First-principles data

When La2O3 [#191] (P-62m starting geometry) is calculated with GW (G0W0@PBE), the calculated direct gap E_g,dir is 3.144 eV. In the lab, La2O3 (C-form, Ia-3) shows an optical gap of 5.6 eV (film, onset of strong absorption, UV absorption edge).
When Ti2Ta2NbCo5 [#123] is calculated with GGA-PBE, the electronic DOS in a window of about ±0.2 eV centered on the Fermi energy is 1.101 states/eV per atom.
When GdLaPd4 [#216] is calculated with PET-OMat-S (machine-learned potential), the incompressibility is 112 GPa.
We ran GGA-PBE on In3Al2As2Sb3 [#44] (-2.25% (001) biaxial strain) and found that its volume per atom is 30.2 Å³ per atom.